{"compound": "Pd3Nb", "space_group": "I4/mmm", "system": "in the NbNi3 lattice", "method": "DFT (PBEsol)", "average nearest-neighbor distance ⟨dNN⟩ [Å]": 2.538, "average distance from the Pd site to its 12 nearest neighbors [Å]": 2.562}
{"compound": "LaAl2", "space_group": "Fd-3m", "system": "on the lattice of CaAl2", "method": "DFT (PBEsol)", "average nearest-neighbor distance ⟨dNN⟩ [Å]": 2.972, "average distance from the La site to its 16 nearest neighbors [Å]": 3.332}